DFT results

NaFeVSe3 [P21/m]; r2SCAN; mean net atomic charge of Na from Bader analysis 0.87 e; mean net atomic charge of Fe from Bader analysis 0.72 e; mean net atomic charge of V from Bader analysis 1.39 e; mean net atomic charge of Se from Bader analysis -0.99 e
orthorhombic K3BF6 [Cmc21, orthorhombic]; r2SCAN; formation enthalpy -3.06 eV/atom
cubic GaCo2Se4 [Fd-3m, cubic]; r2SCAN; C11 121 GPa; C12 73.9 GPa; C44 55.0 GPa
tetragonal Al4PtGe [P4/mmm, tetragonal]; r2SCAN; number of electrons in occupied 5d states per Pt atom 9.0; barycentre of the filled part of the Pt 5d band referenced to the Fermi energy -5.09 eV; number of electrons in occupied 3p states per Al atom 2.0; barycentre of the filled part of the Al 3p band referenced to the Fermi energy -4.45 eV; number of electrons in occupied 4s states per Ge atom 1.3; barycentre of the filled part of the Ge 4s band referenced to the Fermi energy -9.54 eV
orthorhombic Zn5Mg [Cmmm, orthorhombic]; r2SCAN; Zn 3d PDOS at EF (states/eV/Zn atom) 0.007
trigonal PuLiRbCl6 [P-31c, trigonal]; r2SCAN+U; formation enthalpy -2.12 eV/atom
orthorhombic RuMg4La [Pmma, orthorhombic]; r2SCAN; mean net atomic charge of La from Bader analysis 0.95 e; mean net atomic charge of Mg from Bader analysis 0.88 e; mean net atomic charge of Ru from Bader analysis -4.29 e
cubic AgPtNb6 [Pm-3, cubic]; r2SCAN; intensity reflection coefficient at 450 nm 66 %; intensity reflection coefficient at 550 nm 65 %; intensity reflection coefficient at 633 nm 65 %; intensity reflection coefficient at 650 nm 65 %
CuTaO3F [P-1]; r2SCAN+U; magnetization M 0.00 μB per atom
triclinic C7H16ClN3SSn [P-1, triclinic], Mössbauer hyperfine parameters of 119Sn; r2SCAN+rVV10; Sn IS vs. CaSnO3 or SnO2 1.36 mm/s; Mössbauer quadrupole splitting of tin 3.17 mm/s; Sn-site Vzz -36.2 ×10²¹ V/m²; EFG asymmetry (Sn) 0.60
tetragonal VMg30BiO32 [P4/mmm, tetragonal]; r2SCAN+U; calculated band gap including spin-orbit coupling 0.28 eV
tetragonal Mn3YSr2O8 [P4/mmm, tetragonal]; r2SCAN+U; plasma frequency ωp 2.76 eV; vF,rms 5.93 ×10⁵ m/s; ρλ 38.4 ×10⁻¹⁶ Ω m²; ωp,min 0.01 eV; maximum plasma frequency 3.38 eV; product of resistivity and electron mean free path along the most favourable axis 25.6 ×10⁻¹⁶ Ω m²
triclinic CoRaP2O7 [P-1, triclinic]; r2SCAN+U shifted to the HSE06 gap; static refractive index n(0) 1.68; electronic contribution to the dielectric constant 2.83; refractive index at 589 nm 1.70; birefringence Δn at long wavelengths 0.024; Δn at 589 nm 0.026; Vd 68
Zr5Co4Ru [P4/mmm]; r2SCAN; Ru-site Vzz 0.54 ×10²¹ V/m²; EFG asymmetry (Ru) 0.00; Ru NQCC (absolute value) 5.95 MHz; highest NQR transition frequency for Ru 1.79 MHz
orthorhombic In2PtBa [Cmcm, orthorhombic]; r2SCAN; real relative permittivity (n² − k²) at 633 nm -2.8; imaginary dielectric function ε2(633 nm) 16
monoclinic SnMn2Na2S6 [C2/m, monoclinic]; r2SCAN; Mn–S nearest-neighbor distance 2.36 angstrom; Sn–S nearest-neighbor distance 2.51 angstrom; Na–S nearest-neighbor distance 2.81 angstrom
monoclinic AgTiO5As [C2/c, monoclinic]; r2SCAN+SOC; spin splitting of the valence band 0.00 meV; valence-band spin-splitting coefficient α 0.00 eV Å; conduction band spin-splitting energy 0.00 meV; k-linear conduction-band spin-splitting coefficient 0.00 eV Å
orthorhombic Cu3YCa [Cmcm, orthorhombic]; r2SCAN; spectral width of the hyperbolic regime 0.00 eV; mean imaginary part of the interband dielectric function from 800 to 2500 nm 41
MnGa2Te3S [P1]; r2SCAN+rVV10; linear pressure coefficient of Eg -60.1 meV/GPa; calculated ∂Eg/∂(ln V) 2.08 eV; relative change in magnetic moment per unit volumetric strain, (dM/M)/(dV/V) 0.08; bulk modulus 34.6 GPa
tetragonal RuCeAsO [P4/nmm, tetragonal]; r2SCAN; volume magnetization μ0M 0.14 T; spin polarisation at the Fermi level 63 %
monoclinic UCa2Li2S6 [C2/m, monoclinic]; r2SCAN shifted to the HSE06 gap; static refractive index n(0) 2.30; electronic contribution to the dielectric constant 5.30; refractive index at 589 nm 2.50; birefringence Δn at long wavelengths 0.087; Δn at 589 nm 0.110; direct absorption onset at α = 1 μm⁻¹ 2.59 eV
trigonal TlYS2O8 [P-3m1, trigonal]; r2SCAN shifted to the HSE06 gap; direct absorption onset at α = 1 μm⁻¹ 6.92 eV; calculated onset energy in excess of the band gap Eg 0.29 eV; direct absorption onset at α = 10 μm⁻¹ 7.43 eV; α_dir(589 nm) 0.00 per μm; theoretical maximum power conversion efficiency of a 0.5 μm thick solar cell from direct absorption 0.0 %
Bi2MnSe4 [C2/m]; r2SCAN+rVV10; Mn–Se nearest-neighbor distance 2.71 angstrom; Bi–Se nearest-neighbor distance 2.83 angstrom
monoclinic USrRb2Se4 [P2/m, monoclinic]; r2SCAN+rVV10; electron effective mass along a direction 2° from [100] 2.0 m_0; electron mass parallel to the b-axis 2.0 m_0